First-principles data

Q: What does r²SCAN give for orthorhombic Zn3AuLa [#63]?
A: The DOS at E_F with SOC is 0.77 per eV per atom.

Task: estimate the r²SCAN result for monoclinic MoTaTi3 [#12].
Answer: V_zz(Ta) 8.78 ×10²¹ V/m², asymmetry parameter η of the Ta EFG tensor 0.16, Ta quadrupolar coupling constant C_Q (absolute value) 673 MHz, highest Ta NQR frequency 144 MHz, V_zz(Mo) 6.03 ×10²¹ V/m² and asymmetry parameter η of the Mo EFG tensor 0.06

Task: estimate the r²SCAN+rVV10 result for monoclinic CoTeSe2 [#11].
Answer: modulus of rigidity (G) 15.1 GPa, E 38.8 GPa, Poisson coefficient 0.29, crystallographic density D_x 6.29 g cm⁻³, bulk modulus −V(∂P/∂V) 23.1 GPa and A^U 6.1

Q: What does r²SCAN+rVV10 give for C18H17FO2S [P-1]?
A: The energy above the convex hull is 199 meV per atom, the cohesive energy per atom is 4.98 eV per atom and the crystallographic density D_x is 1.44 g cm⁻³.

Q: What does r²SCAN+U give for monoclinic K3Fe5P6O24 [#15]?
A: The energy above the convex hull is 0.0 meV per atom and the crystallographic density D_x is 2.96 g cm⁻³.

Task: estimate the r²SCAN+rVV10 result for Sn4BiSbTe2 [P2/m].
Answer: V/N 30.3 A^3/atom

Task: estimate the r²SCAN+rVV10 result for monoclinic Nb2AgPS10 [#15].
Answer: hole density-of-states effective mass 10 m0, effective density of states in the valence band at 300 K 8.3e+20 per cm³ and energy offset between the first and second valence bands 0.00 eV

Task: estimate the r²SCAN result for tetragonal BaGe3 [#139].
Answer: hyperbolic bandwidth 0.26 eV and ⟨ε_2^inter⟩ (800–2500 nm) 36

Q: What does r²SCAN+rVV10 shifted to the HSE06 gap give for monoclinic NbTlCl6 [#15]?
A: The direct-transition absorption onset at α = 1 × 10⁴ cm⁻¹ is 3.24 eV, the theoretical onset–gap separation (E_onset − E_gap) is 0.07 eV, the direct-transition absorption onset at α = 10 × 10⁴ cm⁻¹ is 3.42 eV, the direct-transition absorption coefficient α(589 nm) is 0.00 per μm and the η_max of an ideal 0.5 μm thick solar cell (direct transitions only) is 2.6 %.

Q: What does r²SCAN+U give for monoclinic Ti4Ba3O9 [#5]?
A: The largest local spin moment inside an integration sphere is 0.65 Bohr magnetons and the ΔE (lowest non-altermagnetic order minus lowest altermagnetic order) is -12 meV per magnetic atom.

Q: What does r²SCAN+U give for monoclinic V6O11F [#6]?
A: The electron effective mass m_n* (density of states) is 2.2 m0, the 300 K effective density of conduction-band states N_C is 8.1e+19 per cm³, the energy distance to the next-lowest conduction band with the same spin orientation is 0.01 eV, the E_CBM(opposite spin) − E_CBM is 1.02 eV, the hole eff. mass is 1.3 m0 and the hole density-of-states effective mass is 0.92 m0.

Q: What does r²SCAN give for triclinic RhSi4As4 [#1]?
A: The 24 component of the elastic stiffness tensor in Voigt notation is 8.2 GPa, the 25 component of the elastic stiffness tensor in Voigt notation is 4.8 GPa, the 26 component of the elastic stiffness tensor in Voigt notation is 9.9 GPa, the 34 component of the elastic stiffness tensor in Voigt notation is 2.0 GPa, the 35 component of the elastic stiffness tensor in Voigt notation is -1.9 GPa and the 36 component of the elastic stiffness tensor in Voigt notation is -6.9 GPa.